Calculated properties

nitrided SiO2 on Si0.75Ge0.25(110) with the in-plane lattice constant of Si, added O atom (bonded to 2 Si at 1.60 to 1.64 Å with an angle of 141°; 0.1 Å into the amorphous SiO2 from the interface) at an N dangling bond (backed by two Si) with O in place of the N (charge 0; 0.1 Å into the amorphous SiO2 from the interface) in a stack by hybrid DFT (HSE06) (remark: one small model of the interface) → intrinsic-atomic-orbital (IAO) charge of O (ground state) -0.90 e
a-Al2O3/a-InGaZn4O7 stack, O atom (bonded to 1 H at 0.98 Å and 2 Al at 1.80 to 1.86 Å; bonded to the added H; 3.1 Å into the amorphous Al2O3 from the interface) at an O vacancy with added H (charge +3; 3.7 Å into the amorphous Al2O3 from the interface) in a stack by hybrid DFT (HSE06) (remark: one small model of the interface; includes a wider rearrangement of the stack; atoms move off their sites; the passivant doesn't stay bonded at the defect; a lower structure may be missing) → intrinsic-atomic-orbital (IAO) charge of O (ground state) -0.76 e
amorphous HfO2 on amorphous In3GaZn2O8, O atom (bonded to 1 H at 1.01 Å, 1 Zn at 1.99 Å and 2 In at 2.21 to 2.29 Å; bonded to the added H; 4.0 Å into the amorphous In3GaZn2O8 from the interface) at interstitial H (charge +1; 3.2 Å into the amorphous In3GaZn2O8 from the interface) in a stack by hybrid DFT (HSE06) (remark: one small model of the interface) → intrinsic-atomic-orbital (IAO) charge of O (ground state) -0.87 e
HfO2/SiO2 on strained Si0.75Ge0.25(001) with the in-plane lattice constant of Si, O atom (bonded to 2 Si at 1.61 to 1.62 Å with an angle of 152°; 3.0 Å from the defect's centre; 2.4 Å into the amorphous SiO2 from the Si0.75Ge0.25/SiO2 interface at the channel's upper face) at a Si dangling bond (backed by one Ge, one O and one Si) with added S (charge -1; 0.2 Å into the Si0.75Ge0.25 from the Si0.75Ge0.25/SiO2 interface at the channel's upper face) in a stack by hybrid DFT (HSE06) (remark: one small model of the interface; the alloy is an ordered stand-in) → intrinsic-atomic-orbital (IAO) charge of O (ground state) -0.92 e
a-ZrO2/a-Al2O3 stack, O atom (bonded to 1 Al at 1.77 Å and 3 Zr at 2.00 to 2.72 Å; 2.2 Å from the defect's centre; 0.3 Å into the amorphous ZrO2 from the interface) at an O vacancy (charge 0; 0.5 Å into the amorphous Al2O3 from the interface) in a stack by hybrid DFT (HSE06) (remark: one small model of the interface) → intrinsic-atomic-orbital (IAO) charge of O (ground state) -0.82 e
a-Al2O3/bixbyite In2O3(001), O atom (bonded to 1 H at 0.98 Å and 3 In at 2.27 to 2.30 Å; bonded to the added H; 2.8 Å into the bixbyite In2O3 from the interface) at Hf on In's site with added H (charge +2; 3.6 Å into the bixbyite In2O3 from the interface) in a stack by hybrid DFT (HSE06) (remark: one small model of the interface) → intrinsic-atomic-orbital (IAO) charge of O (ground state) -0.74 e
GeO2 layer on the (111) surface of germanium, O atom (bonded to 2 Ge at 1.72 to 1.79 Å with an angle of 138°; 3.4 Å from the defect's centre; 0.5 Å into the amorphous GeO2 from the interface) at a Ge dangling bond (backed by three Ge) (charge -1; 0.5 Å into the Ge from the interface) in a stack by hybrid DFT (HSE06) (remark: one small model of the interface) → intrinsic-atomic-orbital (IAO) charge of O (ground state) -0.83 e
a-Al2O3/a-SiO2 stack, O atom (bonded to 2 Si at 1.69 to 1.73 Å and 1 Al at 1.92 Å; 5.0 Å from the defect's centre; 2.6 Å into the amorphous SiO2 from the interface) at an O vacancy (charge +2; 0.5 Å into the amorphous Al2O3 from the interface) in a stack by hybrid DFT (HSE06) (remark: one small model of the interface; includes a wider rearrangement of the stack) → intrinsic-atomic-orbital (IAO) charge of O (ground state) -0.86 e
SiO2 on GaN(1-100), O atom (bonded to 3 Si at 1.78 to 1.82 Å; 4.5 Å from the defect's centre; 5.6 Å into the amorphous SiO2 from the interface) at an O vacancy (charge +2; 4.3 Å into the amorphous SiO2 from the interface) in a stack by hybrid DFT (HSE06) (remark: one small model of the interface) → intrinsic-atomic-orbital (IAO) charge of O (ground state) -0.84 e
amorphous HfO2 on amorphous SiO2, O atom (bonded to 1 Si at 1.64 Å and 2 Hf at 2.26 to 2.33 Å; 2.6 Å from the defect's centre; 1.0 Å into the amorphous HfO2 from the interface) at interstitial H (charge -1; 1.5 Å into the amorphous SiO2 from the interface) in a stack by hybrid DFT (HSE06) (remark: one small model of the interface) → intrinsic-atomic-orbital (IAO) charge of O (ground state) -0.89 e